Calculated properties

VHfNbC3 (P3m1), neutral Hf vacancy, 24-atom supercell, referenced to the pure elements | PET-OMAD-S (machine-learned potential) | defect formation energy 6.79 eV
CrCo2Zn2 (I4/mmm), neutral antisite Cr on the Zn sublattice, 25-atom supercell, referenced to the pure elements | SevenNet-0 (machine-learned potential) | defect formation energy 0.33 eV
Si13C (Imm2), neutral antisite C on the Si sublattice (site 3 of 7), in the carbon-rich limit, using a cell of 28 atoms | HSE06 (remark: doubtful: it includes the strain energy of another functional's geometry) | defect formation energy 2.42 eV
ScNi2Au (P4/mmm), neutral antisite Sc on the Ni sublattice, 32-atom supercell, referenced to the pure elements | vdW-DF (remark: doubtful: it includes the strain energy of another functional's geometry) | defect formation energy 1.51 eV